DFT results

Calculations on dissociative electron attachment to gas-phase AlO2 yielding O⁻ and AlO with CCSD(T)//ωB97X-D3(BJ) (remark: not checked against measurements) yield a reaction threshold energy from thermochemistry at 0 K of 2.41 eV.
With r2SCAN, we obtain for a Ga atom (bonded to 4 O; 3.51 Å from the defect) at interstitial H (charge -1; as a hydroxyl; nearest metals Ga at 2.4 Å, Ga at 2.4 Å, Ga at 2.8 Å, Ga at 3.2 Å and Ga at 3.4 Å) in amorphous Ga2O3 (remark: such values missed their lab check; a learned potential made the glass; metals trap two of the electrons, and in HSE06 such forms are almost never as stable as charge +1; includes a lasting rearrangement of the glass; the sign means little, as η is near 1) a quadrupole interaction constant C_Q of the ⁷¹Ga nucleus of -13.0 MHz and a quadrupolar asymmetry parameter ηQ of 0.97.